Calculated properties

| formula | space group | case | theory | result |
|---|---|---|---|---|
| HfIr3 | - | (111) film, about 9 Å thick, with V for the outermost Hf | DFT-LDA | average DOS within approximately ±0.2 eV of the Fermi level 1.142 states/eV per atom |
| (11-20) C2GeSn surface | R3m | t_film = 3.4 Å | DFT (PBEsol) | average DOS within approximately ±0.2 eV of the Fermi level 0.391 states/eV per atom |
| PdNiGe2 | Pmn21 | - | DFT (PBEsol) | average DOS within approximately ±0.2 eV of the Fermi level 0.263 states/eV per atom |
| C2MoSi | R3m | - | DFT (PBEsol) | average DOS within approximately ±0.2 eV of the Fermi level 0.395 states/eV per atom; average electron speed at the Fermi level 3.076 10⁵ m/s |